{"formula": "trigonal Ge5Si3", "sg": "P3m1, no. 156", "case": "biaxial ε_∥ = +1.2%, (0001) plane", "xc": "DFT (r2SCAN)", "cell parameter a [Å]": 3.983, "unit-cell parameter c [Å]": 25.76, "ρ_calc [g/cc]": 4.198, "nearest-neighbor distance averaged over all atoms [Å]": 2.413, "distance from silicon to the closest atom in its first coordination shell [Å]": 2.356, "longest Si–neighbour distance in the first coordination sphere [Å]": 2.427}
{"formula": "tetragonal SrPbSn2O6", "sg": "I-42m, no. 121", "case": "-1.5% axial strain in the [110] direction", "xc": "DFT (PBE)", "cell parameter a [Å]": 5.722, "unit-cell parameter c [Å]": 8.419, "ρ_calc [g/cc]": 7.571, "nearest-neighbor distance averaged over all atoms [Å]": 2.184, "distance from tin to the closest atom in its first coordination shell [Å]": 2.059, "longest Sn–neighbour distance in the first coordination sphere [Å]": 2.107}
{"formula": "rhombohedral TiRuO3", "sg": "R3c, no. 161", "case": "+2% axial strain in the [0001] direction", "xc": "DFT (r2SCAN)", "cell parameter a [Å]": 4.833, "unit-cell parameter c [Å]": 15.24, "ρ_calc [g/cc]": 6.365, "nearest-neighbor distance averaged over all atoms [Å]": 1.966, "distance from titanium to the closest atom in its first coordination shell [Å]": 1.944, "longest Ti–neighbour distance in the first coordination sphere [Å]": 2.113}
{"formula": "PbSe", "case": "nanosheet", "xc": "DFT (PBEsol)", "cell parameter a [Å]": 4.325, "nearest-neighbor distance averaged over all atoms [Å]": 2.795, "thickness t measured between outermost atomic centres [Å]": 2.852, "distance from selenium to the closest atom in its first coordination shell [Å]": 2.795, "longest Se–neighbour distance in the first coordination sphere [Å]": 3.059}
{"formula": "rhombohedral TaVCSi", "sg": "R3m, no. 160", "xc": "DFT (PBE)", "cell parameter a [Å]": 3.040, "unit-cell parameter c [Å]": 19.49, "ρ_calc [g/cc]": 8.683, "nearest-neighbor distance averaged over all atoms [Å]": 2.230, "distance from silicon to the closest atom in its first coordination shell [Å]": 2.682, "longest Si–neighbour distance in the first coordination sphere [Å]": 3.040}
{"formula": "hexagonal FeBC", "sg": "P63mc, no. 186", "case": "biaxial ε_∥ = -1%, (11-20) plane", "xc": "DFT (PBE)", "cell parameter a [Å]": 2.704, "unit-cell parameter c [Å]": 7.411, "ρ_calc [g/cc]": 5.535, "nearest-neighbor distance averaged over all atoms [Å]": 1.741, "distance from iron to the closest atom in its first coordination shell [Å]": 2.018, "longest Fe–neighbour distance in the first coordination sphere [Å]": 2.310}
{"formula": "PbSnO2", "sg": "P4mm", "case": "-1% uniaxial strain along [001]", "xc": "PBE+D3(BJ)", "cell parameter a [Å]": 3.924, "unit-cell parameter c [Å]": 4.810, "ρ_calc [g/cc]": 8.027, "nearest-neighbor distance averaged over all atoms [Å]": 2.256, "distance from tin to the closest atom in its first coordination shell [Å]": 2.220, "longest Sn–neighbour distance in the first coordination sphere [Å]": 2.220}
{"formula": "rhombohedral Ni3AuGe6", "sg": "R-3m, no. 166", "xc": "DFT (PBE)", "cell parameter a [Å]": 3.964, "unit-cell parameter c [Å]": 35.80}
{"formula": "trigonal Fe2Ni", "sg": "P-3m1, no. 164", "case": "biaxial ε_∥ = +1%, (0001) plane", "xc": "DFT (PBE)", "cell parameter a [Å]": 2.547, "unit-cell parameter c [Å]": 6.236, "ρ_calc [g/cc]": 8.077, "nearest-neighbor distance averaged over all atoms [Å]": 2.520, "distance from nickel to the closest atom in its first coordination shell [Å]": 2.520, "longest Ni–neighbour distance in the first coordination sphere [Å]": 2.547}
{"formula": "rhombohedral IrPt2NiSi2", "sg": "R-3m, no. 166", "case": "at 4 gigapascals", "xc": "DFT (LDA)", "cell parameter a [Å]": 3.325, "unit-cell parameter c [Å]": 26.63, "ρ_calc [g/cc]": 13.63, "nearest-neighbor distance averaged over all atoms [Å]": 2.368, "distance from iridium to the closest atom in its first coordination shell [Å]": 2.686, "longest Ir–neighbour distance in the first coordination sphere [Å]": 2.686}
{"formula": "LuNbO4", "sg": "P-4m2", "case": "at 8 GPa", "xc": "DFT (r2SCAN)", "cell parameter a [Å]": 3.516, "unit-cell parameter c [Å]": 5.234, "ρ_calc [g/cc]": 8.517, "nearest-neighbor distance averaged over all atoms [Å]": 2.065, "distance from niobium to the closest atom in its first coordination shell [Å]": 2.002, "longest Nb–neighbour distance in the first coordination sphere [Å]": 2.002}
{"formula": "tetragonal V4FeSiC2", "sg": "I4/mcm, no. 140", "xc": "DFT (PBE)", "cell parameter a [Å]": 5.725, "unit-cell parameter c [Å]": 10.31}
{"formula": "hexagonal TaVN2", "sg": "P-6, no. 174", "case": "+0.75% axial strain in the [1-100] direction", "xc": "DFT (r2SCAN)", "cell parameter a [Å]": 5.093, "unit-cell parameter c [Å]": 5.559, "ρ_calc [g/cc]": 10.42, "nearest-neighbor distance averaged over all atoms [Å]": 2.038, "distance from tantalum to the closest atom in its first coordination shell [Å]": 2.013, "longest Ta–neighbour distance in the first coordination sphere [Å]": 2.123}
{"formula": "monoclinic FeNi3B3", "sg": "Cc, no. 9", "case": "biaxial ε_∥ = -1.6%, (001) plane", "xc": "DFT (PBE)", "cell parameter a [Å]": 6.271, "cell length b [Å]": 4.837, "unit-cell parameter c [Å]": 7.903, "ρ_calc [g/cc]": 7.477, "nearest-neighbor distance averaged over all atoms [Å]": 1.979, "distance from iron to the closest atom in its first coordination shell [Å]": 2.036}
{"formula": "monoclinic TaNbW2O8", "sg": "Pm, no. 6", "case": "+1% axial strain in the [001] direction", "xc": "DFT (r2SCAN)", "cell parameter a [Å]": 4.929, "cell length b [Å]": 2.765, "unit-cell parameter c [Å]": 10.04, "ρ_calc [g/cc]": 9.341, "nearest-neighbor distance averaged over all atoms [Å]": 1.983, "distance from niobium to the closest atom in its first coordination shell [Å]": 2.015}
{"formula": "monoclinic Mg2ScGa3O8", "sg": "Cm, no. 8", "xc": "DFT (PBE)", "cell parameter a [Å]": 17.05, "cell length b [Å]": 3.285, "unit-cell parameter c [Å]": 5.700, "ρ_calc [g/cc]": 4.508, "nearest-neighbor distance averaged over all atoms [Å]": 1.970, "angle β between the conventional lattice vectors a and c [deg]": 96.38}
{"formula": "cubic KTaO3", "case": "biaxial ε_∥ = +0.8%, (111) plane", "xc": "DFT (PBEsol)", "cell parameter a [Å]": 4.004, "ρ_calc [g/cc]": 6.936, "nearest-neighbor distance averaged over all atoms [Å]": 2.165, "distance from potassium to the closest atom in its first coordination shell [Å]": 2.817, "longest K–neighbour distance in the first coordination sphere [Å]": 2.845, "strain along the (111) plane normal [%]": -0.653, "experimental value": "unstrained KTaO3 (perovskite type, Pm-3m): density 7.013 g/cm³ (X-ray cell volume); unstrained KTaO3 (perovskite, Pm-3m): a = 3.989 Å"}
{"formula": "orthorhombic LaNiZn2", "sg": "Cmmm, no. 65", "case": "+3.6% axial strain in the [010] direction", "xc": "DFT (PBEsol)", "cell parameter a [Å]": 4.066, "cell length b [Å]": 18.84, "unit-cell parameter c [Å]": 3.936, "ρ_calc [g/cc]": 7.231, "nearest-neighbor distance averaged over all atoms [Å]": 2.617, "distance from lanthanum to the closest atom in its first coordination shell [Å]": 3.053}
{"formula": "rhombohedral Pb2SSe", "sg": "R-3m, no. 166", "xc": "DFT (PBEsol)", "cell parameter a [Å]": 4.243, "unit-cell parameter c [Å]": 41.57, "ρ_calc [g/cc]": 8.075, "nearest-neighbor distance averaged over all atoms [Å]": 2.990}
{"formula": "stannite Cu2CdSnSe4", "sg": "I-42m", "case": "+1% biaxial strain in the (001) plane", "xc": "DFT (PBE)", "cell parameter a [Å]": 5.968, "unit-cell parameter c [Å]": 11.44, "ρ_calc [g/cc]": 5.492, "nearest-neighbor distance averaged over all atoms [Å]": 2.501, "distance from copper to the closest atom in its first coordination shell [Å]": 2.447, "longest Cu–neighbour distance in the first coordination sphere [Å]": 2.447, "experimental value": "unstrained Cu2CdSnSe4 (tetragonal, I-42m): a = 5.834 Å, density 5.78 g/cm³ (calculated from lattice parameters, X-ray)"}
{"formula": "tetragonal HfO2", "case": "biaxial ε_∥ = -2%, (001) plane", "xc": "DFT (PBE)", "cell parameter a [Å]": 3.517, "unit-cell parameter c [Å]": 5.278, "ρ_calc [g/cc]": 10.71, "nearest-neighbor distance averaged over all atoms [Å]": 2.043, "distance from oxygen to the closest atom in its first coordination shell [Å]": 2.043, "longest O–neighbour distance in the first coordination sphere [Å]": 2.043, "experimental value": "unstrained HfO2 (phase not stated): density 10.108 g/cm³ (X-ray diffraction)"}
{"formula": "tetragonal AgSbF2Br2", "sg": "P4mm, no. 99", "xc": "PBE+D3(BJ)", "cell parameter a [Å]": 3.877, "unit-cell parameter c [Å]": 8.473, "ρ_calc [g/cc]": 5.573, "nearest-neighbor distance averaged over all atoms [Å]": 2.483, "distance from antimony to the closest atom in its first coordination shell [Å]": 2.173, "longest Sb–neighbour distance in the first coordination sphere [Å]": 2.173}
{"formula": "monoclinic VW2MoSi8", "sg": "P2/m, no. 10", "case": "biaxial ε_∥ = -1%, (010) plane", "xc": "DFT (r2SCAN)", "cell parameter a [Å]": 4.460, "cell length b [Å]": 4.522, "unit-cell parameter c [Å]": 7.733, "ρ_calc [g/cc]": 7.871, "nearest-neighbor distance averaged over all atoms [Å]": 2.542, "distance from vanadium to the closest atom in its first coordination shell [Å]": 2.534}
{"formula": "tetragonal TaW6", "sg": "I4/mmm, no. 139", "case": "biaxial ε_∥ = +1.5%, (001) plane", "xc": "DFT (PBE)", "cell parameter a [Å]": 3.246, "unit-cell parameter c [Å]": 22.21, "ρ_calc [g/cc]": 18.22, "nearest-neighbor distance averaged over all atoms [Å]": 2.776, "distance from tungsten to the closest atom in its first coordination shell [Å]": 2.768, "longest W–neighbour distance in the first coordination sphere [Å]": 2.819}
{"formula": "monoclinic In6PAs5", "sg": "Cm, no. 8", "case": "biaxial ε_∥ = -4.5%, (100) plane", "xc": "DFT (r2SCAN)", "cell parameter a [Å]": 19.49, "cell length b [Å]": 4.105, "unit-cell parameter c [Å]": 8.212, "ρ_calc [g/cc]": 5.659, "nearest-neighbor distance averaged over all atoms [Å]": 2.582, "distance from arsenic to the closest atom in its first coordination shell [Å]": 2.596}
{"formula": "orthorhombic InGaPSb", "sg": "Pmm2, no. 25", "xc": "DFT (PBE)", "cell parameter a [Å]": 4.255, "cell length b [Å]": 4.320, "unit-cell parameter c [Å]": 6.118, "ρ_calc [g/cc]": 4.980, "nearest-neighbor distance averaged over all atoms [Å]": 2.559, "distance from antimony to the closest atom in its first coordination shell [Å]": 2.658}
{"formula": "monoclinic In3Al3P4As2", "sg": "Cm, no. 8", "case": "biaxial ε_∥ = -0.8%, (010) plane", "xc": "DFT (PBEsol)", "cell parameter a [Å]": 14.91, "cell length b [Å]": 4.080, "unit-cell parameter c [Å]": 9.583, "ρ_calc [g/cc]": 4.139, "nearest-neighbor distance averaged over all atoms [Å]": 2.416, "distance from phosphorus to the closest atom in its first coordination shell [Å]": 2.349}
{"formula": "tetragonal Li2MnF6", "sg": "P42/mnm, no. 136", "xc": "DFT (PBEsol)", "cell parameter a [Å]": 4.570, "unit-cell parameter c [Å]": 8.781, "ρ_calc [g/cc]": 3.311, "nearest-neighbor distance averaged over all atoms [Å]": 1.857}
{"formula": "tetragonal LaSc", "sg": "P4/mmm, no. 123", "xc": "DFT (PBEsol)", "cell parameter a [Å]": 3.621, "unit-cell parameter c [Å]": 4.371, "ρ_calc [g/cc]": 5.328, "nearest-neighbor distance averaged over all atoms [Å]": 3.366, "distance from lanthanum to the closest atom in its first coordination shell [Å]": 3.366, "longest La–neighbour distance in the first coordination sphere [Å]": 3.621}
{"formula": "wurtzite ZnS", "xc": "DFT (PBE)", "cell parameter a [Å]": 3.845, "unit-cell parameter c [Å]": 6.305, "ρ_calc [g/cc]": 4.010, "nearest-neighbor distance averaged over all atoms [Å]": 2.357, "experimental value": "a = 3.84, c = 6.28 Å (wurtzite), density 4.09 g/cm³ (wurtzite 2H, X-ray density)"}
{"formula": "trigonal TaNbMoP3", "sg": "P3m1, no. 156", "xc": "DFT (PBEsol)", "cell parameter a [Å]": 3.261, "unit-cell parameter c [Å]": 9.801, "ρ_calc [g/cc]": 8.512, "nearest-neighbor distance averaged over all atoms [Å]": 2.482}
{"formula": "triclinic Zr2HfTiO8", "sg": "P1, no. 1", "case": "biaxial ε_∥ = +0.5%, (100) plane", "xc": "DFT (LDA)", "cell parameter a [Å]": 4.983, "cell length b [Å]": 5.113, "unit-cell parameter c [Å]": 5.208, "ρ_calc [g/cc]": 6.811, "nearest-neighbor distance averaged over all atoms [Å]": 2.006, "distance from zirconium to the closest atom in its first coordination shell [Å]": 2.036}